Simulation summary

crystal & symmetry & case & theory & remark & result & experiment \\
\hline
B3 Ba4 N6 Na1 & Im-3m, #229 & neutral Ba self-interstitial, pure-element reservoirs, 28-atom supercell & DFT (PBEsol) & - & formation energy 4.78 eV & - \\
ordered Zr$_{0.25}$Ti$_{0.75}$Fe & P4/mmm, #123 & neutral Fe monovacancy, pure-element reservoirs, 32-atom supercell & SevenNet-l3i5 (machine-learned potential) & - & formation energy 1.82 eV & - \\
N1 O1 Zr6 & R-3, #148 & S dopant on a N site, 1 out of 4 & mBEEF & - & density of states N(E) averaged over approximately E$_{F}$ ± 0.4 eV 0.598 states/eV per atom & - \\
As1 K1 Rb2 & P6$_{3}$/mmc, #194 & (11-20) surface, t$_{film}$ = 14.6 Å & HSE12s & - & ionization potential (IP) 2.55 eV & - \\
Al1 As4 Ga1 Sr3 & Cm, #8 & - & PET-OMat-S (machine-learned potential) & - & heat of formation -0.86 eV atom⁻¹ & - \\
blue gold (AuIn$_{2}$) & - & Mg dopant on an Au site, 1 out of 8 & DFT (PBEsol) & doubtful & substitutional energy 1.19 eV & - \\
Al2 S1 Si1 & I-42d, #122 & - & hybrid DFT (HSE06) & - & effective mass of electrons 0.34 mₑ & - \\
Ba1 Rh4 Sn6 & I-42m, #121 & (0 0 1) surface, t$_{film}$ = 14.4 Å & optB88-vdW & doubtful: it includes the strain energy of another functional's geometry & specific surface energy 0.85 J m⁻² & - \\
beta-molybdenum digermanide & - & Zn dopant on a Ge site, 1 out of 18 & hybrid DFT (HSE06) & doubtful: the average over energy may be far from the value at the Fermi level itself, and can even change the other way & density of states N(E) averaged over approximately E$_{F}$ ± 0.4 eV 0.259 states/eV per atom & - \\
Ag1 Al2 Si1 Sr1 & Imm2, #44 & (1 0 0) surface, t$_{film}$ = 6.3 Å & v2-sregTM & doubtful & density of states N(E) averaged over approximately E$_{F}$ ± 0.2 eV 0.587 states/eV per atom & - \\
K1 P2 Rh2 & I4/mmm, #139 & (1 0 0) surface, t$_{film}$ = 3.9 Å & DFT (r2SCAN) & - & work function Φ 4.32 eV & - \\
ordered Cd$_{0.125}$Zn$_{0.875}$O & Amm2, #38 & Al dopant on a Zn site (site 1 of 4), 1 out of 14 & DFT (r2SCAN) & - & length of lattice vector a 6.574 Å; cell length b 7.760 Å; unit-cell parameter c 8.028 Å; average distance from the dopant site to its 4 nearest neighbors 1.791 Å; relative change in volume per atom -0.283 % & - \\
Pt1 Sr1 Zn1 & P6$_{3}$/mmc, #194 & - & PET-OMat-S (machine-learned potential) & - & bulk modulus K 59 GPa & - \\
I4 In1 Rb2 Tl1 & P2/m, #10 & Br dopant on an I site (next to 2 In, 3 Rb and 1 Tl), 1 out of 16 & DFT (r2SCAN) & - & substitutional energy -0.37 eV & - \\
Pt5GaBi & P4/mmm & Sn substituting for Bi, 1 in 4 & hybrid DFT (HSE06) & - & substitutional energy -1.02 eV & - \\
Ca1 Ga3 Pt4 Sr2 & P-4m2, #115 & neutral Sr monovacancy, pure-element reservoirs, 30-atom supercell & hybrid DFT (HSE06) & doubtful: it includes the strain energy of another functional's geometry & formation energy 2.62 eV & - \\
Bi3 P1 S3 & P2$_{1}$/m, #11 & (0 1 0) surface, t$_{film}$ = 8.1 Å & DFT-LDA & doubtful: it includes the strain energy of another functional's geometry & specific surface energy 0.54 J m⁻² & - \\
Al3 Co3 Ti1 W1 & P-4m2, #115 & Hf dopant on a W site, 1 out of 4 & rVV10 & - & density of states N(E) averaged over approximately E$_{F}$ ± 0.4 eV 1.082 states/eV per atom; spin polarization near the Fermi level 2.34 %; net spin magnetisation per cell 6.606 μB; largest on-site spin moment 0.484 μB & - \\
Fe1 Ru1 Si1 & Cmcm, #63 & (1 0 0) surface, t$_{film}$ = 5.7 Å & DFT (PBEsol) & - & net magnetization 0.84 μB per atom & - \\
CrPt6In & P4/mmm & Mn substituting for Cr, 1 in 4 & DFT (PBEsol) & - & density of states N(E) averaged over approximately E$_{F}$ ± 0.4 eV 0.874 states/eV per atom; spin polarization near the Fermi level 38.82 %; net spin magnetisation per cell 11.5 μB; largest on-site spin moment 3.811 μB & - \\
Al6 Cu2 Ru1 & P-3m1, #164 & (10-11) surface, t$_{film}$ = 9.9 Å & r2SCAN+SOC & doubtful: it includes the strain energy of another functional's geometry & specific surface energy 1.63 J m⁻² & - \\
Ag1 Ba1 Cr1 Te3 & P2$_{1}$/m, #11 & - & MACE-MPA-0 (machine-learned potential) & - & cell volume per atom 30.0 A^3/atom & - \\
Cd2 Hg1 S2 Te1 & Imm2, #44 & (1 0 0) surface, t$_{film}$ = 12.9 Å & DFT (PBEsol) & - & specific surface energy 0.28 J m⁻² & - \\
Al2 Ga2 In2 Se1 Te5 & Cm, #8 & - & DFT-LDA & - & effective mass of electrons 0.18 mₑ & - \\
ZrSc2RhCu2Al3 & Amm2 & - & vdW-DF3-opt1 & doubtful: it includes the strain energy of another functional's geometry & heat of formation -0.61 eV atom⁻¹ & - \\
B12 Ba1 Y1 & P4/mmm, #123 & neutral B monovacancy (site 1 of 3), 28-atom host supercell & DFT (r2SCAN) & - & mean outward NN displacement Δr around the defect 0.085 Å; displacement d$_{max}$ of the most displaced host atom 0.233 Å & - \\
As2 Ir1 Sc6 & P-62m, #189 & (10-10) surface, t$_{film}$ = 12.6 Å & DFT (r2SCAN) & - & average nearest-neighbour interatomic distance 2.743 Å; film thickness measured between the outermost atomic centers 11.04 Å; closest atom–atom distance 2.604 Å & - \\
Ge2 Ru1 W1 & Fm-3m, #225 & (1 1 0) surface, t$_{film}$ = 4.3 Å & DFT (r2SCAN) & - & work function Φ 4.76 eV & - \\
Mg1 O3 Zn2 & Cc, #9 & (0 1 0) surface, t$_{film}$ = 14.5 Å & HISS & - & CBM depth below vacuum 2.96 eV & - \\
Sn4 Zn1 & C2/c, #15 & neutral Sn monovacancy, in the tin-rich limit, using a cell of 30 atoms & DFT (PBEsol) & doubtful & formation energy 0.50 eV & - \\
molybdenum(VI) oxide-II & P2$_{1}$/m, #11 & P dopant on a Mo site, with 6.25% phosphorus & HSE12 & doubtful & calculated largest spacing between adjacent energy levels near the Fermi level 2.927 eV & undoped MoO3 (α, orthorhombic): band gap = 3.0 eV (bulk, approximate value) \\
Li2MgZnN2 & R3m & - & DFT-LDA & - & average ε$_{∞}$ 5.755; orientationally averaged refractive index in the long-wavelength limit 2.399 & - \\